crystal	space group	method	energy above hull (E_hull) [meV/atom]	cohesive energy of the solid [eV/atom]	mass per unit volume [g/cm^3]	formation energy per atom including spin-orbit coupling [eV/atom]
trigonal O8Rb3ScTa2	P-3m1	r2SCAN	48	6.08	5.30	-2.867